Computed values

[r2SCAN+rVV10] K5O2Cl2 in C2/m, #12: site-resolved magnetic moment (O) = 0.49 Bohr magnetons
[r2SCAN] B2 CaCd in Pm-3m: L* = 75, a* coordinate in CIELAB color space = -10, CIE 1976 b* coordinate = -7, chroma C* = 12
[r2SCAN] Ba2YCu3O7 in Pmmm: electron occupation of the 5p subshell per barium atom = 5.9, occupied Ba 5p band center relative to the Fermi level = -10.90 eV, electron occupation of the 4d subshell per yttrium atom = 1.2, occupied Y 4d band center relative to the Fermi level = -3.63 eV, electron occupation of the 3d subshell per copper atom = 9.2, occupied Cu 3d band center relative to the Fermi level = -2.78 eV
[r2SCAN] YPt4CuAl2 in R-3m, #166: E_f = -0.95 eV per atom
[r2SCAN+U] Li5CoF8 in Cmmm: E(VB) − E(VB−1) = 0.02 eV
[r2SCAN] B2 HfCo in Pm-3m, #221: size of the spin moment per hafnium atom with spin-orbit interaction included = 0.18 Bohr magnetons, size of the spin moment per cobalt atom with spin-orbit interaction included = 1.44 Bohr magnetons, total spin moment M_spin with spin–orbit coupling (SOC) = 0.98 μB per formula unit
[r2SCAN+rVV10] KAlSnS4 in I-4, #82: average electron effective mass = 0.88 m₀
[r2SCAN+rVV10] CsCeP2S6 in P2_1/c, #14: elastic stiffness constant C11 = 35.3 GPa, elastic stiffness constant C12 = 15.2 GPa, elastic stiffness constant C13 = 15.8 GPa, elastic stiffness constant C22 = 43.7 GPa, elastic stiffness constant C23 = 24.3 GPa, elastic stiffness constant C33 = 54.3 GPa